Calculated properties

r²SCAN predicts that the L12 YAl3 (111) surface has a surface energy of 1.28 J/m2.

r²SCAN+U predicts that LiMg6NiO8 (space group I4/mmm) has a magnetic moment of 0.06 μB/atom.